Task: estimate the r²SCAN result for NiSn (space group Pbam).
Answer: Fermi-level DOS projected onto Ni 3d orbitals (per eV per Ni atom) 0.36, Fermi-level DOS projected onto Sn 5s orbitals (per eV per Sn atom) 0.050 and Fermi-level DOS projected onto Sn 5p orbitals (per eV per Sn atom) 0.22

Q: What does r2SCAN+rVV10 give for CsCeAuTe3 (space group Cmcm)?
A: The average volume per atom is 35 Å3/atom.